Calculations on Al incorporated on the Zr sublattice in baddeleyite (ZrO2) (C1 geometry, q = -1) with PBEsol at r2SCAN's lattice yield an average distance between the defect Al atom and 2 neighboring O atoms of 1.909 angstrom.